Relaxed structures from a DFT study of an N vacancy near the interface of Si3N4 on the polar faces of Al0.25Ga0.75N

They can include metastable forms and reference structures, such as a clean host or a free molecule. Learned potentials proposed many of the starting structures, and made any amorphous part.

A periodic cell (Al20Ga55H21N145Si50, charge +3), relaxed in r2SCAN:
291
Lattice="11.4786 0 0 -0.4415 11.4701 0 -0.3003 -0.2072 23.7841" pbc="T T T"
H 7.225 10.33 0.028
N 10.22 1.175 0.501
N 0 6.58 0.574
N 9.146 4.383 0.669
N 6.99 1.973 0.81
N 6.084 5.038 0.769
N 2.123 8.876 0.83
N 10.567 9.658 0.816
N 4.336 11.069 0.813
N 3.822 2.7 0.873
N 0.728 3.484 0.876
N 8.296 7.36 0.918
N 5.238 8.035 0.897
N 1.652 0.403 0.982
N 3.081 5.784 0.972
N 7.472 10.413 1.004
Ga 8.754 2.482 1.249
Ga 10.122 7.844 1.347
Al 9.255 10.946 1.318
Al 0.394 1.658 1.396
Ga 5.685 3.197 1.401
Ga 10.918 4.838 1.421
Ga 7.832 5.566 1.45
Ga 1.755 7.037 1.377
Al 0.835 10.153 1.413
Ga 6.561 0.268 1.467
Ga 3.388 0.88 1.469
Ga 2.553 4.062 1.479
Al 4.767 6.269 1.454
Ga 6.986 8.624 1.538
Ga 3.9 9.313 1.497
N 8.795 2.507 3.249
N 9.232 10.928 3.23
N 0.368 1.737 3.29
N 10.958 4.83 3.322
N 10.102 7.836 3.295
N 0.866 10.072 3.316
N 6.537 0.207 3.394
N 3.493 0.947 3.398
N 5.666 3.319 3.354
N 2.573 4.056 3.413
N 7.825 5.542 3.366
N 4.815 6.325 3.364
N 1.733 7.103 3.361
N 6.947 8.608 3.443
N 3.897 9.315 3.416
Ga 1.689 0.434 3.94
Ga 10.097 1.231 3.944
Ga 7.004 2.018 3.938
Al 3.04 5.827 3.933
Ga 10.549 9.642 3.926
Ga 3.909 2.753 3.988
Ga 0.8 3.51 3.976
Ga 9.195 4.281 3.957
Al 6.089 5.057 3.969
Ga -0.039 6.598 3.99
Ga 8.331 7.337 3.972
Al 5.218 8.077 4.007
Al 2.14 8.851 3.991
Ga 7.465 10.424 3.969
Ga 4.351 11.135 4.036
N 3.002 5.848 5.847
N 1.701 0.464 5.899
N 10.105 1.237 5.889
N 6.995 1.971 5.901
N 3.901 2.759 5.926
N 0.78 3.546 5.923
N 9.254 4.304 5.9
N 6.112 5.051 5.852
N -0.027 6.558 5.937
N 8.341 7.361 5.903
N 5.198 8.133 5.883
N 2.168 8.853 5.889
N 10.547 9.656 5.871
N 7.435 10.46 5.916
N 4.375 11.135 5.982
Al 6.558 0.223 6.509
Ga 8.771 2.507 6.507
Ga 5.676 3.272 6.524
Ga 2.572 4.057 6.516
Al 10.983 4.802 6.516
Ga 7.88 5.563 6.491
Ga 4.78 6.325 6.502
Al 1.723 7.097 6.481
Ga 10.117 7.878 6.511
Ga 6.988 8.646 6.482
Al 3.9 9.369 6.504
Ga 0.84 10.149 6.538
Ga 9.227 10.926 6.523
Ga 3.462 0.973 6.552
Ga 0.392 1.743 6.557
N 6.551 0.236 8.412
N 8.771 2.518 8.448
N 10.992 4.792 8.414
N 7.839 5.569 8.432
N 1.728 7.099 8.37
N 6.964 8.639 8.429
N 3.935 9.342 8.395
N 3.437 1.023 8.518
N 0.434 1.718 8.531
N 5.639 3.309 8.484
N 2.618 4.02 8.479
N 4.837 6.331 8.459
N 10.111 7.925 8.453
N 0.862 10.211 8.512
N 9.241 10.94 8.472
Ga 9.201 4.321 9.03
Al 6.118 5.057 9.033
Ga -0.047 6.606 8.989
Ga 8.329 7.373 8.993
Al 5.24 8.104 8.982
Ga 7.456 10.431 9.015
Ga 4.326 11.152 9.011
Al 1.735 0.475 9.15
Ga 10.104 1.26 9.097
Ga 6.993 2.024 9.055
Al 3.91 2.78 9.084
Ga 0.85 3.535 9.125
Ga 3.037 5.825 9.06
Ga 2.162 8.866 9.062
Ga 10.574 9.703 9.15
N 6.138 5.049 10.933
N -0.046 6.644 10.909
N 8.354 7.41 10.924
N 5.246 8.117 10.876
N 10.096 1.337 11.049
N 7.044 2.017 11.025
N 3.918 2.799 11.002
N 9.183 4.329 10.969
N 2.991 5.862 11.018
N 2.194 8.81 11.03
N 7.48 10.448 10.973
N 4.292 11.076 10.964
N 1.731 0.489 11.102
N 0.835 3.528 11.141
N 10.586 9.769 11.172
Ga 7.008 8.65 11.448
Ga 6.509 0.203 11.478
Ga 10.957 4.878 11.519
Ga 4.803 6.325 11.529
Al 3.947 9.295 11.511
Ga 3.537 0.996 11.634
Al 8.782 2.591 11.587
Ga 5.696 3.281 11.596
Ga 7.867 5.656 11.57
Al 1.647 7.066 11.563
Ga 10.116 7.926 11.583
Al 0.378 1.741 11.654
Ga 9.186 11.055 11.694
Ga 2.619 4.092 11.763
Ga 0.962 10.134 11.789
H 0.264 1.533 13.237
N 6.293 -0.019 13.334
H 4.097 1.192 13.262
N 8.825 2.921 13.42
N 10.722 5.197 13.448
N 5.044 6.229 13.446
N 1.347 7.101 13.425
N 4.059 8.763 13.437
N 8.035 5.878 13.515
N 10.008 7.857 13.493
N 7.031 8.644 13.464
N 9.031 -0.102 13.729
N 5.637 3.223 13.683
N 3.011 4.327 13.671
N 1.604 9.82 13.718
H 6.616 3.443 13.903
H -0.09 4.526 13.864
Si 9.061 4.579 13.946
H 4.141 9.698 13.863
Si 8.426 7.509 14.044
Si 7.051 10.453 14.023
Si -0.235 6.824 14.104
Si 5.441 7.753 14.113
Si 2.373 8.29 14.061
Si 4.636 4.724 14.182
Si 5.649 1.323 14.267
H 0.509 2.684 14.28
H 9.366 10.942 14.28
Si 8.777 1.616 14.567
N 0.575 3.418 15.002
Si 0.986 10.619 15.025
Si 2.174 4.004 15.153
N 7.191 1.519 15.284
N 1.682 0.801 15.366
N 10.794 10.656 15.512
N 9.174 4.32 15.609
N 4.825 0.592 15.698
N 10.128 1.792 15.706
N 2.907 7.806 15.677
N 8.452 7.94 15.733
N 6.802 10.308 15.714
N 3.345 2.887 15.799
N 5.649 7.808 15.771
N 4.663 5.064 15.921
N -0.381 6.799 15.87
Si 10.599 3.441 15.986
Si -0.007 0.818 16.104
Si 3.19 1.245 16.12
H 9.076 5.123 16.22
N 1.982 5.365 16.227
Si 6.974 8.681 16.328
Si 6.56 0.308 16.354
Si 3.473 6.274 16.442
N 1.449 9.914 16.619
Si 9.812 7.616 16.749
Si 4.41 3.621 16.929
Si 2.769 8.976 16.862
Si 0.499 5.748 17.032
H 6.489 2.638 17.078
Si -0.212 10.184 17.122
N 11.056 4.2 17.436
N 5.622 2.578 17.616
H 6.728 6.154 17.665
N 0.018 0.317 17.834
N 2.77 1.288 17.79
N 10.434 8.914 17.785
N 9.338 6.458 17.925
N 7.105 0.39 18.024
N 7.173 8.962 17.993
H 2.229 0.496 18.114
N 3.802 6.619 18.133
N 3.336 3.997 18.203
N 0.57 6.7 18.512
H 8.725 1.996 18.601
Si 7.843 6.033 18.622
Si 7.53 10.512 18.729
Si 9.972 3.86 18.836
Si 3.646 8.19 18.79
N 9.668 2.171 18.939
Si 2.633 2.609 18.869
Si 5.959 1.376 18.971
N 8.244 4.43 19.122
Si 3.799 5.26 19.25
Si 10.501 6.463 19.216
Si 10.495 0.702 19.265
N 9.141 10.695 19.321
Si 6.584 8.326 19.491
Si 10.2 9.27 19.494
N 5.037 0.037 19.731
N 2.212 8.53 19.674
N 1.181 2.845 19.818
N 4.917 8.491 19.8
N 10.801 4.901 19.921
N 5.312 4.721 19.985
Si 1.495 7.013 20.019
N 3.721 2.267 20.124
N 7.404 6.95 20.072
N 2.339 5.512 20.203
N 9.875 7.747 20.156
N 6.818 9.939 20.186
N 6.43 2.41 20.287
Si 7.033 4.035 20.257
N 2.166 0.216 20.397
Si 0.932 4.445 20.493
N 0.032 9.79 20.535
Si 1.778 9.96 20.611
Si 4.988 10.037 20.643
Si 3.786 0.663 20.709
Si 4.91 3.21 20.746
N 11.02 0.863 21.043
Si 1.146 1.487 20.965
H -0.345 10.636 20.992
Si 8.664 7.379 21.319
N 0.62 7.238 21.545
H 0.158 8.147 21.474
N 3.287 10.016 21.566
Si 7.383 10.149 21.81
N 8.424 0.315 22.034
N 7.291 4.332 21.995
N 0.64 4.728 22.204
N 9.468 5.997 22.218
N 8.249 8.755 22.195
H 7.602 0.858 22.316
N 5.654 10.269 22.273
N 4.132 0.966 22.374
Si 9.838 1.232 22.402
N 1.658 2.24 22.441
N 10.064 2.983 22.395
N 4.515 3.623 22.351
H 5.411 6.143 22.358
Si -0.265 6.148 22.571
Si 8.9 4.366 22.677
Si 5.739 4.774 22.806
Si 3.413 2.4 22.942
Si 0.318 3.268 22.947
Si 4.15 10.873 22.87
H 1.897 8.635 23.594
H 10.2 9.418 23.576
H 7.951 7.302 23.691
H 4.965 7.873 23.66

A periodic cell (Al20Ga55H21N145Si50, charge -1), relaxed in r2SCAN:
291
Lattice="11.4786 0 0 -0.4415 11.4701 0 -0.3003 -0.2072 23.7841" pbc="T T T"
H 7.224 10.34 0.026
N 10.206 1.175 0.509
N -0.011 6.579 0.565
N 9.134 4.382 0.67
N 6.982 1.972 0.794
N 6.075 5.04 0.771
N 2.112 8.874 0.83
N 10.557 9.657 0.817
N 4.327 11.062 0.811
N 3.807 2.699 0.871
N 0.718 3.483 0.869
N 3.079 5.787 0.942
N 8.287 7.361 0.918
N 5.229 8.032 0.897
N 1.638 0.393 0.958
N 7.463 10.416 1.007
Ga 8.742 2.476 1.234
Ga 10.12 7.839 1.331
Al 9.247 10.952 1.308
Ga 6.544 0.276 1.448
Ga 3.36 0.875 1.444
Al 0.4 1.646 1.379
Ga 5.675 3.189 1.379
Ga 10.912 4.836 1.403
Ga 7.819 5.564 1.438
Al 4.742 6.262 1.443
Ga 1.758 7.023 1.353
Al 0.831 10.166 1.406
Ga 2.55 4.08 1.459
Ga 6.975 8.626 1.526
Ga 3.888 9.314 1.487
N 8.787 2.51 3.249
N 9.225 10.929 3.227
N 0.359 1.741 3.284
N 5.657 3.323 3.346
N 10.951 4.833 3.313
N 10.094 7.836 3.288
N 0.857 10.065 3.316
N 6.529 0.207 3.385
N 3.489 0.947 3.387
N 2.564 4.053 3.405
N 7.818 5.544 3.361
N 4.813 6.328 3.362
N 1.723 7.105 3.357
N 6.94 8.61 3.437
N 3.889 9.313 3.411
Ga 1.684 0.434 3.915
Ga 10.092 1.237 3.934
Ga 6.995 2.022 3.922
Ga 9.19 4.282 3.947
Al 3.031 5.826 3.911
Ga 10.544 9.642 3.918
Ga 3.899 2.753 3.974
Ga 0.796 3.511 3.963
Al 6.08 5.058 3.96
Ga -0.042 6.599 3.98
Ga 8.323 7.339 3.963
Al 5.211 8.076 4
Al 2.131 8.846 3.983
Ga 7.457 10.429 3.959
Ga 4.341 11.138 4.024
N 6.109 5.055 5.844
N 2.999 5.85 5.834
N 1.697 0.466 5.882
N 10.101 1.238 5.882
N 6.99 1.974 5.89
N 3.897 2.76 5.915
N 0.775 3.551 5.913
N 9.251 4.31 5.892
N -0.032 6.561 5.93
N 8.336 7.365 5.896
N 5.195 8.138 5.876
N 2.167 8.854 5.881
N 10.54 9.656 5.864
N 7.429 10.463 5.908
N 4.372 11.136 5.971
Al 6.552 0.227 6.505
Ga 3.458 0.975 6.548
Ga 0.391 1.746 6.549
Ga 8.767 2.511 6.5
Ga 5.669 3.275 6.519
Ga 2.57 4.059 6.511
Al 10.981 4.805 6.515
Ga 7.875 5.567 6.49
Ga 4.774 6.329 6.499
Al 1.721 7.099 6.476
Ga 10.112 7.88 6.513
Ga 6.982 8.651 6.484
Al 3.896 9.375 6.503
Ga 0.836 10.151 6.532
Ga 9.223 10.927 6.522
N 6.55 0.246 8.402
N 8.773 2.527 8.435
N 10.993 4.797 8.407
N 7.837 5.575 8.425
N 1.73 7.104 8.36
N 10.108 7.927 8.45
N 6.962 8.647 8.423
N 3.934 9.35 8.386
N 3.435 1.024 8.504
N 0.434 1.722 8.513
N 5.636 3.317 8.473
N 2.619 4.025 8.467
N 4.837 6.34 8.451
N 0.859 10.208 8.492
N 9.239 10.941 8.463
Ga 9.204 4.33 9.037
Al 6.114 5.065 9.042
Ga -0.042 6.611 8.998
Ga 8.325 7.38 9.007
Al 5.237 8.115 8.995
Ga 7.453 10.442 9.029
Ga 4.324 11.159 9.035
Ga 10.106 1.264 9.094
Ga 6.993 2.035 9.055
Al 3.907 2.78 9.092
Ga 0.855 3.537 9.133
Ga 3.036 5.83 9.073
Ga 2.163 8.872 9.079
Al 1.732 0.47 9.151
Ga 10.576 9.707 9.166
N 6.138 5.06 10.931
N -0.036 6.65 10.906
N 8.35 7.418 10.925
N 5.248 8.133 10.874
N 10.098 1.341 11.032
N 7.055 2.045 11.007
N 3.918 2.798 10.986
N 9.191 4.341 10.965
N 2.992 5.869 11.011
N 2.2 8.819 11.024
N 7.479 10.469 10.972
N 4.301 11.09 10.97
N 1.708 0.473 11.059
N 0.84 3.527 11.131
N 10.584 9.767 11.164
Ga 6.506 0.235 11.495
Ga 10.971 4.885 11.536
Ga 7.007 8.668 11.481
Al 0.388 1.729 11.645
Al 8.797 2.6 11.589
Ga 5.683 3.287 11.597
Ga 7.865 5.664 11.598
Ga 4.801 6.344 11.556
Al 1.658 7.079 11.594
Ga 10.119 7.926 11.602
Al 3.948 9.312 11.551
Ga 3.493 0.992 11.699
Ga 9.196 11.06 11.714
Ga 2.633 4.095 11.798
Ga 0.968 10.132 11.854
H 0.281 1.5 13.218
H 3.723 1.099 13.25
N 6.394 0.131 13.355
N 8.899 2.916 13.412
N 10.752 5.201 13.45
N 5.067 6.251 13.441
N 1.352 7.106 13.431
N 4.072 8.795 13.426
N 8.061 5.872 13.526
N 10.017 7.857 13.492
N 7.065 8.693 13.458
N 9.111 -0.101 13.719
N 5.686 3.249 13.672
N 3.014 4.336 13.661
N 1.582 9.792 13.72
H 6.652 3.56 13.841
H -0.058 4.53 13.877
Si 9.104 4.583 13.953
H 4.105 9.685 13.955
Si 7.098 10.497 14.035
Si -0.218 6.839 14.12
Si 8.433 7.528 14.064
Si 2.393 8.276 14.137
Si 4.602 4.773 14.201
Si 5.408 7.768 14.17
H 0.543 2.641 14.295
H 9.435 10.922 14.283
Si 5.891 1.482 14.37
Si 8.903 1.614 14.579
N 0.6 3.411 14.971
Si 1.061 10.536 15.123
Si 2.206 3.978 15.152
N 1.737 0.745 15.404
N 7.362 1.575 15.356
N 10.822 10.62 15.535
N 9.223 4.292 15.605
N 4.988 0.8 15.685
N 10.223 1.765 15.721
N 2.952 7.79 15.675
N 8.471 7.961 15.736
N 6.902 10.363 15.722
N 3.35 2.857 15.811
N 5.695 7.833 15.772
N 4.618 5.078 15.927
N -0.406 6.787 15.875
Si 10.657 3.417 15.989
Si 0.066 0.751 16.139
Si 3.265 1.204 16.124
H 9.118 5.082 16.232
N 1.948 5.331 16.224
Si 6.978 8.709 16.312
Si 6.628 0.329 16.367
Si 3.395 6.312 16.438
Si 3.176 9.388 16.601
N 1.421 9.73 16.65
Si 9.798 7.614 16.759
Si 4.392 3.629 16.919
Si 0.5 5.749 17.026
H 6.5 2.673 17.109
Si -0.154 10.085 17.136
N 11.062 4.185 17.445
N 5.645 2.651 17.668
H 6.707 6.137 17.652
N 2.858 1.251 17.812
N 10.364 8.902 17.812
N 0.04 0.263 17.866
N 9.32 6.433 17.922
N 7.169 8.973 17.988
N 7.113 0.406 18.055
N 3.741 6.625 18.127
H 2.432 0.407 18.168
N 3.336 3.983 18.219
N 0.543 6.683 18.514
H 8.729 1.97 18.585
Si 7.821 6.026 18.612
Si 3.579 8.284 18.609
Si 7.52 10.504 18.742
Si 9.964 3.848 18.828
N 9.667 2.155 18.934
Si 2.638 2.587 18.857
Si 5.951 1.393 18.975
N 8.224 4.423 19.127
Si 10.502 0.678 19.243
Si 3.767 5.287 19.226
Si 10.483 6.451 19.213
N 9.118 10.694 19.36
Si 6.515 8.32 19.453
Si 10.174 9.259 19.502
N 2.181 8.551 19.641
N 4.851 8.506 19.731
N 5.034 0.057 19.757
N 1.166 2.838 19.802
N 10.772 4.886 19.928
N 5.286 4.736 20.007
Si 1.5 7.032 19.981
N 7.363 6.953 20.055
N 3.675 2.277 20.174
Si 6.997 4.043 20.248
N 2.317 5.514 20.204
N 9.852 7.73 20.166
N 6.788 9.918 20.186
N 6.403 2.417 20.314
N 2.151 0.208 20.407
Si 0.919 4.447 20.47
N 0.001 9.781 20.561
Si 1.754 9.942 20.586
Si 4.949 10.012 20.618
Si 3.769 0.663 20.721
Si 4.882 3.223 20.748
N 11.009 0.868 21.05
Si 1.137 1.49 20.954
H -0.367 10.629 21.014
Si 8.625 7.372 21.298
N 0.612 7.237 21.533
H 0.147 8.146 21.461
N 3.266 10.006 21.566
Si 7.351 10.126 21.799
N 7.273 4.341 21.999
N 8.41 0.29 22.053
N 0.616 4.726 22.194
N 9.444 5.997 22.224
N 8.213 8.733 22.209
N 5.631 10.247 22.274
H 7.595 0.829 22.364
N 4.108 0.957 22.392
Si 9.828 1.224 22.378
N 1.643 2.249 22.434
N 10.038 2.978 22.402
N 4.505 3.622 22.366
H 5.393 6.15 22.374
Si -0.28 6.149 22.54
Si 8.883 4.367 22.668
Si 5.723 4.774 22.799
Si 3.391 2.399 22.931
Si 0.307 3.267 22.933
Si 4.129 10.86 22.855
H 1.884 8.643 23.594
H 10.2 9.422 23.576
H 7.948 7.313 23.689
H 4.954 7.873 23.66

A periodic cell (Al20Ga55H21N145Si50, net moment 1 μB), relaxed in r2SCAN:
291
Lattice="11.4786 0 0 -0.4415 11.4701 0 -0.3003 -0.2072 23.7841" pbc="T T T"
H 7.227 10.336 0.029
N 10.212 1.173 0.508
N -0.006 6.578 0.57
N 9.139 4.381 0.67
N 6.987 1.97 0.791
N 6.08 5.037 0.772
N 2.116 8.872 0.835
N 10.561 9.655 0.821
N 4.332 11.063 0.813
N 3.814 2.698 0.873
N 0.724 3.48 0.873
N 3.083 5.785 0.94
N 8.292 7.359 0.921
N 5.233 8.031 0.901
N 1.643 0.392 0.955
N 7.467 10.413 1.009
Ga 8.743 2.475 1.24
Ga 10.124 7.838 1.339
Al 9.252 10.949 1.314
Al 0.405 1.643 1.383
Ga 5.682 3.186 1.387
Ga 10.917 4.833 1.41
Ga 7.824 5.563 1.443
Al 4.745 6.261 1.446
Ga 1.765 7.021 1.361
Al 0.835 10.165 1.411
Ga 6.551 0.275 1.455
Ga 3.363 0.873 1.45
Ga 2.557 4.08 1.465
Ga 6.979 8.624 1.532
Ga 3.893 9.312 1.491
N 9.228 10.927 3.231
N 0.361 1.738 3.288
N 8.79 2.508 3.251
N 5.66 3.32 3.35
N 10.953 4.83 3.318
N 10.096 7.834 3.294
N 0.859 10.064 3.32
N 6.532 0.205 3.39
N 3.491 0.945 3.391
N 2.567 4.051 3.409
N 7.82 5.542 3.365
N 4.815 6.325 3.365
N 1.725 7.102 3.361
N 6.943 8.608 3.442
N 3.892 9.312 3.415
Ga 1.686 0.432 3.921
Ga 10.095 1.235 3.938
Ga 6.997 2.019 3.928
Al 3.034 5.824 3.916
Ga 10.546 9.64 3.922
Ga 3.901 2.751 3.978
Ga 0.798 3.508 3.967
Ga 9.192 4.279 3.951
Al 6.083 5.055 3.964
Ga -0.041 6.597 3.983
Ga 8.326 7.336 3.967
Al 5.213 8.074 4.003
Al 2.133 8.844 3.986
Ga 7.459 10.426 3.963
Ga 4.344 11.136 4.028
N 6.109 5.052 5.848
N 2.999 5.847 5.839
N 1.697 0.464 5.888
N 10.101 1.236 5.887
N 6.99 1.971 5.896
N 3.898 2.758 5.92
N 0.774 3.548 5.918
N 9.25 4.307 5.897
N -0.033 6.558 5.935
N 8.336 7.362 5.901
N 5.195 8.135 5.88
N 2.166 8.852 5.886
N 10.541 9.654 5.869
N 7.43 10.461 5.912
N 4.372 11.134 5.976
Al 6.552 0.224 6.507
Ga 3.457 0.973 6.548
Ga 8.766 2.508 6.503
Ga 5.669 3.272 6.521
Ga 2.569 4.056 6.511
Al 10.98 4.802 6.516
Ga 7.875 5.563 6.492
Ga 4.775 6.325 6.499
Al 1.72 7.096 6.476
Ga 10.112 7.878 6.513
Ga 6.983 8.648 6.483
Al 3.896 9.371 6.503
Ga 0.836 10.15 6.533
Ga 9.222 10.925 6.524
Ga 0.39 1.744 6.551
N 6.547 0.241 8.406
N 8.769 2.523 8.442
N 10.988 4.793 8.41
N 7.834 5.572 8.43
N 1.726 7.1 8.363
N 6.961 8.643 8.426
N 3.932 9.345 8.389
N 3.433 1.022 8.508
N 0.431 1.719 8.52
N 5.635 3.313 8.478
N 2.616 4.022 8.47
N 4.835 6.335 8.454
N 10.106 7.925 8.453
N 0.857 10.209 8.499
N 9.237 10.939 8.469
Ga 9.199 4.326 9.037
Al 6.112 5.06 9.042
Ga -0.048 6.607 8.994
Ga 8.323 7.376 9.004
Al 5.236 8.108 8.99
Ga 7.45 10.437 9.026
Ga 4.321 11.155 9.027
Ga 10.102 1.262 9.095
Ga 6.989 2.029 9.057
Al 3.904 2.778 9.089
Ga 0.851 3.536 9.13
Ga 3.035 5.827 9.067
Ga 2.159 8.868 9.069
Al 1.731 0.471 9.151
Ga 10.573 9.705 9.162
N 6.133 5.052 10.937
N -0.045 6.646 10.906
N 8.347 7.415 10.927
N 5.245 8.124 10.873
N 10.092 1.34 11.038
N 7.046 2.032 11.017
N 3.912 2.797 10.987
N 9.182 4.336 10.969
N 2.988 5.867 11.01
N 2.193 8.814 11.023
N 7.474 10.461 10.975
N 4.293 11.081 10.967
N 1.714 0.478 11.074
N 0.833 3.527 11.133
N 10.583 9.768 11.17
Ga 6.499 0.221 11.492
Ga 10.961 4.881 11.531
Ga 7.003 8.66 11.474
Al 3.944 9.301 11.53
Al 0.38 1.733 11.646
Al 8.785 2.596 11.59
Ga 5.678 3.28 11.599
Ga 7.86 5.661 11.594
Ga 4.797 6.336 11.552
Al 1.649 7.072 11.578
Ga 10.114 7.925 11.597
Ga 3.505 0.995 11.685
Ga 9.188 11.059 11.707
Ga 2.623 4.095 11.788
Ga 0.967 10.133 11.825
H 3.837 1.124 13.247
H 0.265 1.509 13.221
N 6.344 0.072 13.353
N 8.861 2.919 13.419
N 5.057 6.245 13.445
N 1.341 7.109 13.422
N 4.061 8.777 13.424
N 10.736 5.199 13.451
N 8.049 5.878 13.527
N 10.012 7.861 13.493
N 7.05 8.677 13.464
N 9.072 -0.095 13.722
N 5.647 3.22 13.681
N 2.998 4.341 13.657
N 1.604 9.81 13.72
H 6.619 3.493 13.874
H -0.075 4.528 13.875
H 4.122 9.695 13.89
Si 9.081 4.584 13.953
Si 7.075 10.48 14.037
Si -0.23 6.834 14.114
Si 8.43 7.525 14.062
Si 2.381 8.274 14.103
Si 4.595 4.759 14.193
Si 5.421 7.762 14.16
Si 5.787 1.412 14.348
H 0.524 2.653 14.292
H 9.397 10.934 14.279
Si 8.843 1.618 14.578
N 0.585 3.411 14.983
Si 2.19 3.99 15.142
Si 1.032 10.586 15.073
N 7.278 1.559 15.335
N 1.705 0.786 15.377
N 10.825 10.625 15.537
N 9.2 4.301 15.609
N 4.9 0.684 15.694
N 10.178 1.771 15.718
N 2.915 7.791 15.674
N 8.465 7.959 15.739
N 6.885 10.355 15.728
N 3.352 2.878 15.8
N 5.659 7.856 15.777
N 4.626 5.079 15.924
N -0.398 6.795 15.872
Si 10.632 3.424 15.988
Si 0.031 0.774 16.131
Si 3.214 1.248 16.124
H 9.101 5.095 16.23
N 1.951 5.341 16.221
Si 6.97 8.701 16.318
Si 6.606 0.318 16.372
Si 3.41 6.293 16.438
N 1.484 9.839 16.625
Si 3.091 9.218 16.689
Si 9.806 7.623 16.755
Si 4.395 3.632 16.919
Si 0.498 5.748 17.028
H 6.498 2.667 17.1
Si -0.134 10.123 17.137
N 11.056 4.19 17.441
N 5.633 2.619 17.64
H 6.716 6.146 17.654
N 2.822 1.265 17.804
N 10.426 8.907 17.803
N 0.043 0.281 17.857
N 9.329 6.448 17.922
N 7.174 8.97 17.991
N 7.112 0.401 18.05
N 3.758 6.618 18.13
H 2.389 0.427 18.165
N 3.335 3.986 18.213
N 0.554 6.683 18.514
H 8.73 1.973 18.593
Si 7.831 6.03 18.612
Si 3.606 8.236 18.692
Si 7.529 10.506 18.74
Si 9.967 3.85 18.831
N 9.671 2.157 18.933
Si 2.635 2.595 18.862
Si 5.952 1.389 18.974
N 8.23 4.425 19.12
Si 3.776 5.273 19.236
Si 10.491 6.453 19.214
Si 10.506 0.685 19.254
N 9.134 10.691 19.342
Si 6.545 8.322 19.468
Si 10.194 9.261 19.498
N 5.035 0.048 19.745
N 2.194 8.54 19.656
N 1.171 2.839 19.806
N 4.88 8.498 19.76
N 10.779 4.889 19.926
N 5.295 4.73 19.996
Si 1.496 7.021 19.995
N 7.38 6.95 20.061
N 3.695 2.271 20.153
N 2.324 5.51 20.206
N 9.863 7.737 20.159
N 6.803 9.925 20.187
N 6.414 2.416 20.302
Si 7.011 4.043 20.25
N 2.159 0.209 20.405
Si 0.921 4.444 20.48
N 0.018 9.784 20.556
Si 1.768 9.947 20.599
Si 4.966 10.021 20.63
Si 3.777 0.662 20.719
Si 4.893 3.218 20.748
N 11.016 0.865 21.048
Si 1.143 1.489 20.961
H -0.353 10.63 21.011
Si 8.643 7.374 21.305
N 0.615 7.236 21.538
H 0.152 8.145 21.467
N 3.279 10.009 21.566
Si 7.366 10.134 21.805
N 8.419 0.297 22.048
N 7.281 4.338 21.996
N 0.622 4.726 22.197
N 9.454 5.998 22.223
N 8.228 8.739 22.204
N 5.642 10.256 22.274
H 7.604 0.833 22.367
N 4.119 0.961 22.385
Si 9.835 1.226 22.391
N 1.653 2.251 22.433
N 10.049 2.978 22.401
N 4.511 3.621 22.36
H 5.402 6.145 22.369
Si -0.273 6.147 22.553
Si 8.891 4.365 22.671
Si 5.73 4.772 22.804
Si 3.401 2.399 22.938
Si 0.315 3.267 22.94
Si 4.139 10.866 22.863
H 1.888 8.64 23.599
H 10.205 9.421 23.581
H 7.951 7.306 23.693
H 4.958 7.869 23.664
